Simulation summary

Mg2CdS3 in Cmc21; r²SCAN; ρ_calc 3.02 g/cc; decomposition energy ΔEd (compound minus competing phases) 15 meV per atom; E_coh per atom 3.60 eV atom⁻¹
CuB4O7 in Cmcm; r2SCAN+U; ρ_calc 4.07 g/cc; decomposition energy ΔEd (compound minus competing phases) 22 meV per atom
Eu₃InO in Pm3̄m, No. 221; r²SCAN; ρ_calc 7.61 g/cc; decomposition energy ΔEd (compound minus competing phases) -35 meV per atom; E_coh per atom 3.88 eV atom⁻¹; density of states at the Fermi level 1.55 per eV per atom
brannerite-type ZnV₂O₆ in C2/m, No. 12; the study of doping limits (r2SCAN, against HSE06's band edges); n-type pinning energy below the CBM 0.70 eV; Fermi-level limit for hole doping, measured upward from the top of the valence band 1.76 eV
BaPdGe in P2₁3, No. 198; r²SCAN; formation energy -0.82 eV atom⁻¹
clinopyroxene CaZnGe₂O₆; DD-r2SCANH with spin-orbit coupling; theoretical electronic band gap 6.01 eV
CuInSnS4 in Imma; r2SCAN+rVV10; minimum anti-site pair energy 0.06 eV
TbRh₂Ge₂ in I4/mmm, No. 139; r²SCAN; modulus of elasticity in shear 72 GPa; modulus of elasticity in tension 186 GPa
cementite-type Co₃C, (031) face; RPBE; RPBE-calculated oxygen adsorption energy ΔE_O* -0.101 eV
CuCd8Sb15 in P1; r2SCAN+rVV10; ρ_calc 6.28 g/cc; decomposition energy ΔEd (compound minus competing phases) 91 meV per atom; E_coh per atom 2.31 eV atom⁻¹
wurtzite-stannite Cu₂CdGeS₄; HSE; HSE06 hole complexity factor 1.2; smallest eigenvalue of the HSE06 hole effective mass tensor 0.52 m_0; HSE06 hole effective mass along the heaviest direction 1.70 m_0; HSE06 minimum direct VB1–VB2 splitting near the VBM 0.06 eV; assured Nv*K* for holes (HSE06) 1.2; assured m*_DOS,h (HSE06) 1.07 m_0
Fe₅₃Au in R32, No. 155; r²SCAN; formation energy 0.14 eV atom⁻¹
PdSe in P4₂/m, No. 84; RPBE; RPBE-calculated hydrogen adsorption energy ΔE_H* 0.02 eV
Hf₃₅As in P6̄m2, No. 187, spin polarisation off; r²SCAN; ρ_calc 13.21 g/cc; E_coh per atom 6.29 eV atom⁻¹; density of states at the Fermi level 0.671 per eV per atom
ReMnIr6 in P-6m2; r2SCAN, from the Fermi surface; ⟨ωp⟩ 4.15 eV
Pt₂InSb in P6̄m2, No. 187; r2SCAN+rVV10 (remark: with most of the surface rearranged); particle elongation (Gibbs–Wulff construction) 1.3; flatness of the Wulff construction 1; Wulff area fraction of the main facet family 33 %; weighted surface energy of the Wulff shape 1.32 J m⁻²; formation energy of a 5 nm nanoparticle -0.346 eV atom⁻¹; sphericity of the Wulff shape 0.95